First-principles data

With r2SCAN, we obtain for LaPd₈Au₄ (I4/mmm, tetragonal) an abs(CQ) for Au of 160 MHz and a highest Au NQR frequency of 86.7 MHz.

Calculations on Co2IrAl4 (R-3m) with r2SCAN yield an abs(CQ) for Ir of 39.2 MHz and a highest Ir NQR frequency of 19.6 MHz.

With r2SCAN, we obtain for Ni₂IrTe₄ (C2/m, monoclinic) an abs(CQ) for Ir of 89.1 MHz and a highest Ir NQR frequency of 45.0 MHz.

Calculations on Na₄IrO₄ (I4/m, tetragonal) with r2SCAN yield an abs(CQ) for Ir of 1068 MHz and a highest Ir NQR frequency of 534 MHz.

With r2SCAN, we obtain for ordered Ta₀.₅Nb₀.₅Ir (P4/mmm, tetragonal) an abs(CQ) for Nb of 2.28 MHz, a highest Nb NQR frequency of 0.380 MHz, a Vzz(Ir) of 4.07 ×10²¹ V/m², a (Vxx − Vyy)/Vzz at the Ir site of 0.12, an abs(CQ) for Ir of 80.4 MHz and a highest Ir NQR frequency of 40.3 MHz.

With r2SCAN, we obtain for Mg₂Au₂Zn (P4/mbm, tetragonal) an abs(CQ) for Au of 86.4 MHz and a highest Au NQR frequency of 43.9 MHz.

With r2SCAN, we obtain for La₆RuIr₂ (P2₁/c, monoclinic) an abs(CQ) for Ir of 425 MHz and a highest Ir NQR frequency of 214 MHz.

With r2SCAN, we obtain for CaIr₄B₄ (P4₂/n, tetragonal) an abs(CQ) for Ir of 254 MHz and a highest Ir NQR frequency of 137 MHz.